Compound	Space group	Case	Functional	E$_{ads}$^RPA(CO) [eV]
Zn$_2$Rh$_3$Ti	P4/nmm	(001)-oriented surface, sites: 2	RPA, on RPBE's structures	-1.53